{"formula": "orthorhombic RhIrO4", "sg": "#65", "case": "strained +1.12% in shear between [100] and [001]", "xc": "r2SCAN", "density of states within about 0.2 eV of the Fermi energy [states/eV per atom]": 0.513, "strain energy per atom [meV/atom]": 0.514, "stress in shear [GPa]": 1.384}
{"formula": "tetragonal Na", "sg": "#139", "xc": "LDA", "density of states within about 0.2 eV of the Fermi energy [states/eV per atom]": 0.432, "avg. Fermi velocity v_F [10⁵ m/s]": 10.99, "shear modulus (VRH average) [GPa]": 3.10, "Hill-averaged Young's modulus [GPa]": 8.35, "elastic stiffness constant C11 [GPa]": 10.23, "elastic stiffness constant C12 [GPa]": 8.59, "lab value": "Na (bcc, Im-3m): shear modulus 2.53 GPa (298 K), Young's modulus 6.8 GPa"}
{"formula": "rhombohedral ScInN2", "sg": "#166", "xc": "vdW-DF-cx", "theoretical VBM–CBM gap [eV]": 1.0}
{"formula": "orthorhombic Nb3CB2", "sg": "#38", "xc": "PET-OMAD-S (machine-learned potential)", "heat of formation [eV/atom]": -0.4}
{"formula": "orthorhombic Sn2CO6", "sg": "#21", "xc": "PBEsol+D3", "remark": "doubtful: it includes the strain energy of another functional's geometry", "heat of formation [eV/atom]": -1.0}
{"formula": "orthorhombic Fe2Au3Ni3", "sg": "#47", "xc": "EAM (force field)", "cell volume per atom [Å3/atom]": 13}
{"formula": "orthorhombic TaAl", "sg": "#65", "xc": "r2SCAN", "density of states within about 0.2 eV of the Fermi energy [states/eV per atom]": 0.352, "avg. Fermi velocity v_F [10⁵ m/s]": 6.086}
{"formula": "FeNi2", "sg": "Fmmm", "xc": "LDA", "density of states within about 0.4 eV of the Fermi energy [states/eV per atom]": 1.075, "spin polarization near the Fermi level [%]": -46.95, "largest on-site spin moment [μ_B]": 2.577}